Calculated properties

* Hf₂ZrS₅Se (space group P3m1, no. 156): PET-OMAD-S+D3(BJ) (machine-learned potential) (remark: without LO-TO splitting) highest optical phonon frequency at Γ 353 cm^-1